DFT results

| compound | system | functional | remark | result |
|---|---|---|---|---|
| bare TiN(100) | surface N atom (bonded to 5 Ti, and to Ga of the adsorbate; 0.1 Å above the adsorbate-free surface's top heavy atom) beside intact adsorbed GaEt3, coverage 0.86 per nm² | PBEsol ΔSCF on r²SCAN+rVV10 geometries | its lab check passed, but had no case like this | binding energy E<sub>b</sub> of the nitrogen 1s level with respect to the Fermi energy after calibration to one experimental line 397.38 eV; N 1s binding energy shift relative to the substrate peak -0.05 eV |
| clean CoSi<sub>2</sub>(111) surface with Si–Co–Si trilayer termination | N atom (bonded to 2 C and Ta, and to Si of the surface) of intact adsorbed Ta(NMe2)5, adsorbed at an areal density of 0.91/nm² | PBEsol ΔSCF on r²SCAN+rVV10 geometries | its lab check passed, but had no case like this; at best metastable, as a reacted form is lower | binding energy E<sub>b</sub> of the nitrogen 1s level with respect to the Fermi energy after calibration to one experimental line 399.12 eV |
| α-cristobalite SiO2(101) with 4.9 single silanols per nm² | N atom (in C12H31MoN4; bonded to 2 C and Mo; N-C 1.45 to 1.46 Å, N-Mo 1.96 Å) of the adsorbed product of the step O-H* + Mo(NtBu)2(NMe2)2 → O-Mo(NtBu)(NHtBu)(NMe2)2*, coverage 0.61 per nm² | r²SCAN ΔSCF on r²SCAN+rVV10 geometries | its lab check passed, but had no case like this; the product may have lower forms | N 1s core-level binding energy (CLBE, from the surface's pre-adsorption vacuum level, aligned to one measured peak) 403.74 eV |
| clean C54-TiSi<sub>2</sub>(001) | N atom (bonded to N, and to Si and 2 Ti of the surface; one of 2 alike) of intact adsorbed N2, adsorbed at an areal density of 0.64/nm² | PBEsol ΔSCF on r²SCAN+rVV10 geometries | its lab check passed, but had no case like this; the thin slab distorts; the surface is metastable, as it has a lower form; a bond of the surface opens | binding energy E<sub>b</sub> of the nitrogen 1s level with respect to the Fermi energy after calibration to one experimental line 398.31 eV |
| AlN(10-10) with 1 ML of NH<sub>2</sub> on Al and 1 ML of H on N (1 ML = one per top-layer atom of that element) | surface N atom (bonded to 2 H and Al, and to Al of the adsorbate; donating 2 H bonds to N; level with the adsorbate-free surface's top heavy atom) beside the adsorbed product of the step N-AlEt2* + NH3 → N-AlEt(NH2)* + C2H6 (earlier: AlEt3 monomer binds at N-H and loses Et as C2H6), adsorbed at an areal density of 1.08/nm² | HSE06 ΔSCF on r²SCAN+rVV10 geometries | its lab check passed, but had no case like this; the product may have lower forms | N 1s core-level binding energy (CLBE, from the surface's pre-adsorption vacuum level, aligned to one measured peak) 402.68 eV; N 1s binding energy shift relative to the substrate peak 1.74 eV |
| unpassivated silicon (100) in the p(2×2) tilted-dimer structure | N atom (in C2H6N; bonded to 2 C, and to Si of the surface) of reacted SiH3(NMe2) (split into SiH3 (on Si) and C2H6N (on Si)), adsorbed at an areal density of 0.85/nm² | HSE06 ΔSCF on r²SCAN+rVV10 geometries | its lab check passed, but had no case like this; other products may be lower | N 1s core-level binding energy (CLBE, from the surface's pre-adsorption vacuum level, aligned to one measured peak) 403.22 eV |
| gaseous N,N'-diisopropyl-N'',N''-dimethylguanidine (Hguan) | N atom (bonded to H and 2 C), molecule in isolation | r²SCAN ΔSCF on r²SCAN+rVV10 geometries | - | N 1s binding energy (referenced to the vacuum level, calibrated to one measured line) 404.61 eV; XPS chemical shift of N 1s vs. N bonded to 3 H in NH<sub>3</sub>(g) -0.91 eV; initial-state component of the N 1s binding energy shift with respect to N coordinated by 3 H atoms in gaseous NH<sub>3</sub> 0.75 eV; core-hole screening part of the N 1s CLS relative to N coordinated to 3 H in an isolated NH<sub>3</sub> molecule -1.66 eV |
| bare Mo(110) | N atom (bonded to 2 C, and to Mo of the surface) of intact adsorbed pyridine, coverage 0.89 per nm² | PBEsol ΔSCF on r²SCAN+rVV10 geometries | its lab check passed, but had no case like this | binding energy E<sub>b</sub> of the nitrogen 1s level with respect to the Fermi energy after calibration to one experimental line 398.18 eV |
| β-Si3N4(0001) with 6.0 NH2 and 6.0 NH per nm² | surface N atom (bonded to 2 H and Si, and to Al of the adsorbate; donating an H bond to N; level with the adsorbate-free surface's top heavy atom; one of 2 alike) beside the adsorbed product of the step N-H* + AlMe2Cl → N-AlMeCl* + CH4, coverage 0.67 per nm² | r²SCAN ΔSCF on r²SCAN+rVV10 geometries | its lab check passed, but had no case like this; the product may have lower forms | N 1s core-level binding energy (CLBE, from the surface's pre-adsorption vacuum level, aligned to one measured peak) 402.80 eV; N 1s binding energy shift relative to the substrate peak 2.38 eV; initial-state component of the N 1s binding energy shift with respect to the substrate line 1.58 eV; final-state contribution to the N 1s core-level shift relative to the substrate peak 0.80 eV |
| Ru(0001) slab with H adatoms in threefold fcc sites at full monolayer coverage | N atom (in C8H25N4Ti, which has no bond to the surface; bonded to 2 C and Ti; one of 3 alike) of reacted Ti(NMe2)4 (turned into C8H25N4Ti (with H from the slab, with no bond to the surface)), adsorbed at an areal density of 0.99/nm² | RPBE ΔSCF on r²SCAN+rVV10 geometries | its lab check passed, but had no case like this; other products may be lower; the hole is probably overscreened in this small cell; a charge-transfer final state, so the main line may lie higher | binding energy E<sub>b</sub> of the nitrogen 1s level with respect to the Fermi energy after calibration to one experimental line 399.02 eV |
| gaseous borazine | N atom (bonded to H and 2 B; one of 3 alike), molecule in isolation | PBEsol ΔSCF on r²SCAN+rVV10 geometries | - | N 1s binding energy (referenced to the vacuum level, calibrated to one measured line) 404.65 eV; XPS chemical shift of N 1s vs. N bonded to 3 H in NH<sub>3</sub>(g) -0.87 eV |
| monoclinic HfO<sub>2</sub>(001) film with TaN(001) top and bottom electrodes | N atom (bonded to 5 Ta at 2.03 to 2.15 Å; 4.3 Å into the electrode from the electrode's outer plane) in a stack | LAK ΔSCF on r²SCAN geometries | atoms' shifts narrowly missed their lab check; one small model of the interface; the stack has a lower, rebuilt form | binding energy of the nitrogen 1s core level from the Fermi energy, calibrated using one experimental line 397.34 eV; N 1s binding energy shift relative to the average peak position in the electrode interior -0.29 eV |